Calculated properties

Within PBEsol, monoclinic Nb₁₂WO₃₃ (space group #5) (biaxially strained by +1% in the (100) plane) is found to have a ΔE vs. the undeformed cell of 1.729 meV per atom and an average in-plane stress (tensile positive) of 2.180 GPa.

Fe2Pt7 (space group P-31m) (+1.5% uniaxial strain along [0001], other dimensions held) was studied in PBEsol, where its ΔE vs. the undeformed cell equals 3.992 meV per atom and its applied uniaxial stress (σ > 0 for tension) equals 5.744 GPa.